Simulation summary

Na5HCl4 (I4/mmm), (100) surface, 7.8 Å film by HSE06 -> E$_{vac}$ − E$_{CBM}$ 1.57 eV
trigonal Sc$_{6}$Sn$_{2}$Si (P31m), substitutional yttrium impurity at the scandium site (12-fold site), sublattice concentration 1/18 by PBEsol -> substitutional energy 0.39 eV
tetragonal Ba$_{2}$InO$_{3}$F (P4/nmm), (100) facet, 8.3 Å thin film by PBEsol -> surface energy γ 0.71 J m⁻²
InGa5Al2Sb8 (P1), neutral Al vacancy (site 1 of 2), 32-atom cell, from the pure elements by PBEsol (remark: doubtful) -> formation energy E$_{f}$ 1.65 eV
orthorhombic Ta$_{2}$Ti$_{3}$C$_{5}$ (Immm) by r²SCAN+rVV10 -> calculated electronic band gap 0.00 eV
monoclinic Cu$_{2}$HfS$_{2}$Se (C2/m), (001) facet, 13.3 Å thin film by HSE06 -> ionization potential (IP) 5.05 eV
orthorhombic BaMgY$_{2}$O$_{5}$ (Immm) by PBEsol -> volume per atom 13.5 Å³ per atom
orthorhombic Ga$_{4}$NP$_{2}$Sb (Pmm2), neutral gallium vacancy (next to 2 N), 32-atom supercell, elemental reference states by r²SCAN -> formation energy E$_{f}$ 0.18 eV
HfZrTiS6 (P3m1) by HSE06+D3(BJ) -> calculated largest eigenvalue gap in the neighborhood of the Fermi level 1.192 eV, calculated energy separation between the highest filled and lowest empty states 1.192 eV
hexagonal Ti$_{2}$Ta (P6/mmm), (10-11) facet, 4.5 Å thin film by r²SCAN (remark: doubtful: the cells may differ in a second way, such as a distortion that only some of them made, so their differences needn't come from the stated change) -> surface energy γ 2.16 J m⁻²
tetragonal K$_{3}$NiO$_{2}$ (P4$_{2}$/mnm) by AM05 (remark: doubtful) -> calculated largest eigenvalue gap in the neighborhood of the Fermi level 0.975 eV
monoclinic La$_{2}$Ir$_{2}$ZnPd (C2/m) by r²SCAN -> volume per atom 19.3 Å³ per atom